With HISS, we obtain for CaZnO₂ (P3₁21, No. 152) an elastic Debye temperature of 334.0 K.

With PBEsol+DMFT, we obtain for La2RhAuC (P4/mmm) a largest lasting moment of a d shell in the paramagnet of 0.068 μB, a largest instantaneous moment of a d shell of 1.269 μB and a mass enhancement of the quasiparticles of 1.027.

With DFT (LDA), we obtain for CaMgSn (P6₃mc, No. 186) a computed band gap of 0.00 eV.

With DFT (PBEsol), we obtain for GeS₂ (Pna2₁, No. 33) (constrained to the SiS₂ lattice) a static dielectric constant of 10.2.

With HSE06+D3(BJ), we obtain for NbMoSSe₃ (P3m1, No. 156) a volume of 19.0 Å³/atom.

With DFT (PBEsol), we obtain for BaMgSb (I4/mmm) a lowest optical phonon at the zone centre (negative if imaginary) of 52.19 cm⁻¹.

Calculations on 1T-PtS₂ with rVV10 yield a lowest optical phonon at the zone centre (negative if imaginary) of 275.0 cm⁻¹.

Calculations on Zr3N2 (R-3m) with DFT (r2SCAN) yield a lattice constant a of 3.265 Å, a lattice constant c of 23.66 Å, a density of 6.883 g/cm³, a mean distance to the nearest neighbour of 2.297 Å, a shortest distance from Zr to its first shell of neighbours of 2.292 Å and a longest distance from Zr to its first shell of neighbours of 2.304 Å.

Calculations on MgHg₄Se₄Te (I4̄m2, No. 119) (+3.6% biaxial strain parallel to (001)) with PET-OMat-S (machine-learned potential) yield a lowest optical phonon at the zone centre (negative if imaginary) of 20.39 cm⁻¹.

Calculations on AgCuF₆ (P312, No. 149) with hybrid DFT (HSE06) yield a computed band gap of 2.25 eV.

With MGGAC, we obtain for CsRbK2I4 (P2/m) (at 1 GPa) a computed band gap of 5.51 eV.

With DFT (LDA), we obtain for FeAl (Imma) (+1% biaxial strain in the (001) plane) a magnetic moment of 0.87 μB/atom.

With N12, we obtain for CaScNi₂Ga₂ (P3̄m1, No. 164) a density of states within about 0.2 eV of the Fermi level of 0.754 states/eV per atom.

With vdW-DF2, we obtain for Sc₂CF₂ (R3̄m, No. 166) (+2.25% biaxial strain parallel to (0001)) (remark: without LO-TO splitting) a highest zone-center phonon of 605 cm-1.

With SevenNet-l3i5 (machine-learned potential), we obtain for VTiCN (I41md) a volume of 9.4 Å³/atom.

With DFT (r2SCAN), we obtain for In2At3 (I41/amd) (remark: without LO-TO splitting) a highest zone-center phonon of 97 cm-1.

Calculations on KLiGeCl₆ (F4̄3m, No. 216) with r2SCANh yield a volume of 24.6 Å³/atom.

Calculations on MgZnCd₅Te₇ (Cm, No. 8) (at 4 GPa) with DFT (PBEsol) (remark: without LO-TO splitting) yield a highest zone-center phonon of 289 cm-1.

With SCAN, we obtain for NiPtGe (F4̄3m, No. 216) a computed band gap of 0.00 eV.

Calculations on IrNiPb₄ (P4/mmm, No. 123) with AM05 yield a computed band gap of 0.00 eV.

With DFT (LDA), we obtain for Na2SnGeCl6 (R3) (-1% uniaxial strain along [1-100]) a volume of 25.1 Å³/atom.

With hybrid DFT (HSE06), we obtain for B₂NP (P4̄m2, No. 115) (at 6 GPa) a computed smallest direct gap of 2.183 eV.

With DFT (PBEsol), we obtain for Ca₂DyS₃ (P3̄m1, No. 164) a volume of 21.8 Å³/atom.

Calculations on PtPdTe4 (P21/c) with rVV10 yield a formation energy of -0.24 eV/atom.